First-principles data

Task: estimate the r2SCAN+rVV10 result for anatase TiO₂(101), fluorinated (5.2 terminal + 5.2 bridging F nm⁻²), with 2.6 O nm⁻² each exchanged for 2 F (cell area 1.16 nm²) (remark: a rebuilt layer, which a real surface needn't reach; from a provisional projection).
Answer: average ICOHP(F–Ti) (added F bound to 2 Ti, one or more of which sit over 0.6 Å above it) -3.26 eV and mean F–Ti bond index ICOBI for added F located more than 0.6 Å below the topmost of its 2 bonded Ti 0.39